Calculated properties

According to DFT-PBEsol, cubic Al2AgCo (Fm-3m) (remark: without LO-TO splitting) has an ω_max(Γ) of 291 cm^-1. According to MACE-MPA-0 (machine-learned potential), SrGe4 (I4/mmm) (remark: without LO-TO splitting) has an ω_max(Γ) of 168 cm^-1. According to PET-OMAD-S (machine-learned potential), AlB2-type VB2 (P6/mmm) (at 5 GPa) (remark: without LO-TO splitting) has an ω_max(Γ) of 951 cm^-1. According to PET-OMAD-S (machine-learned potential), InGaN2 (I-42d) (remark: without LO-TO splitting) has an ω_max(Γ) of 625 cm^-1. According to PET-OMat-S (machine-learned potential), trigonal SrAs2O6 (P-31m) (remark: without LO-TO splitting) has an ω_max(Γ) of 708 cm^-1. According to DFT-r2SCAN, rock-salt ZrN (Fm-3m) (remark: without LO-TO splitting) has an ω_max(Γ) of 489 cm^-1. According to DFT-PBEsol, W2Nb (I4/mmm) (remark: without LO-TO splitting) has an ω_max(Γ) of 251 cm^-1. According to PET-OMat-S (machine-learned potential), IrCuAl2 (P4/mmm) (remark: without LO-TO splitting) has an ω_max(Γ) of 370 cm^-1.